crystal & space group & theory & remark & energy of mixing from ThReB4 and ThFeB4 in the Cmmm structure [meV/atom] \\
\hline
Th2FeReB8 & Amm2 & SCAN & doubtful: it includes the strain energy of another functional's geometry & -10.08 \\